{"compound": "MgO (magnesia)", "system": "Ga replacing Mg, charge +1, atom: Mg with 6 O at 2.08 to 2.20 Å, 4.2 Å from the defect", "method": "PBEsol ΔSCF on r2SCAN geometries", "remark": "such values missed their lab check, which had only other elements; the frozen core may make Mg's shifts 10 to 20% too large", "ΔEB(Mg 2p) relative to the perfect crystal [eV]": 0.43}